Calculated properties

| Compound | Space group | Case | Functional | Computed band gap [eV] |
|---|---|---|---|---|
| NaLiMn$_{4}$S$_{8}$ | F$\bar{4}$3m | biaxially strained by -0.5% in the (110) plane | GGA-PBEsol | 0.0 |